DFT results

β-ZrF₄(100) carrying one extra ZrF₄ formula unit, reaction Zr(tfac)4* → Zr(tfac)4(g) (tfac = trifluoroacetylacetonate) at the added Zr atom (originally bonded to 6 F), 1.54 nm² supercell / RPBE//r2SCAN+rVV10 (remark: not checked against measurements; a state may be metastable; crowded by its periodic images) / desorption energy (E_des) of the etch product: -2.12 eV
hexacoordinate site on the (100) face of ScF₃, reaction Sc(CO)2* + 3 F* → Sc vacancy + ScF3(CO)2(g) at a top Sc atom (originally bonded to 6 F), 1.62 nm² supercell / r2SCAN+rVV10 (remark: not checked against measurements; a state may be metastable; includes a rearrangement of the surface; the vacancy's form may be peculiar to r2SCAN+rVV10) / desorption energy (E_des) of the etch product: 3.62 eV
MnCl₂(10-14), reaction Mn(OH)2* → Mn vacancy + Mn(OH)2(g) at a top Mn atom (originally bonded to 5 Cl), 1.58 nm² supercell / HSE06-D3(BJ)//r2SCAN+rVV10 (remark: not checked against measurements) / desorption energy (E_des) of the etch product: 3.86 eV
InF3(01-12), reaction In(SCH3)3* → In vacancy + In(SCH3)3(g) at a top In atom (originally bonded to 6 F), 1.17 nm² cell / ωB97M-V//r2SCAN+rVV10 (remark: not checked against measurements; a state may be metastable) / desorption energy (E_des) of the etch product: 3.65 eV
(01-12) surface of α-AlF₃ at its hexacoordinate site, reaction Al(OH)3* → Al vacancy + Al(OH)3(g) at a top Al atom (originally bonded to 6 F), 1.92 nm² supercell / HSE06-D3(BJ)//r2SCAN+rVV10 (remark: not checked against measurements; a state may be metastable) / desorption energy (E_des) of the etch product: 6.35 eV
fluorinated (110) surface of rutile SnO₂ bearing 9.3 F atoms per nm², reaction Sn(N2H4)2* + 4 F* → Sn vacancy + SnF4(N2H4)2(g) at a top Sn atom (originally bonded to 5 O and 1 F), 1.29 nm² supercell / RPBE//r2SCAN+rVV10 (remark: not checked against measurements; a state may be metastable; sensitive to the slab's thickness) / desorption energy (E_des) of the etch product: 0.99 eV
HfF₄(-111), reaction HfH4* → Hf vacancy + HfH4(g) at a top Hf atom (originally bonded to 6 F), 1.78 nm² supercell / r2SCAN+rVV10 (remark: not checked against measurements) / desorption energy (E_des) of the etch product: 4.04 eV
fluorinated monoclinic ZrO2(-111), with 18.0 F per nm², reaction ZrI3* + F* → Zr vacancy + ZrFI3(g) at a top Zr atom (originally bonded to 6 F; already out on the surface, 6.4 Å from its lattice site), in a rebuilt form of the surface, 1.33 nm² cell / rev-vdW-DF2//r2SCAN+rVV10 (remark: not checked against measurements; the surface has many rebuilt forms, and lower ones may exist; the surface is metastable, as it has a lower form) / desorption energy (E_des) of the etch product: 1.88 eV